DFT results

a mean-field microkinetic model on r2SCAN+rVV10//rev-vdW-DF2 (worse than guessing on published processes) run on Ru(acac)3-based thermal ALD of ruthenium on ruthenium (0001) with CH3CH(CH3)OH as the reactant gas, doses: 10 Pa for 2 s then 100 Pa for 10 s, with 5 s purges, acac: acetylacetonate (remark: this model missed its lab check; the model has no sink for the precursor's carbon, so any that stays limits growth; no growth of Ru, with solid C favoured; that may be false, as this functional puts deposition too far uphill) finished: net GPC (Ru, 100 °C) = 0.00 atoms/nm², net GPC (Ru, 200 °C) = 0.00 atoms/nm², net GPC (Ru, 300 °C) = 0.00 atoms/nm², net GPC (Ru, 400 °C) = 0.00 atoms/nm²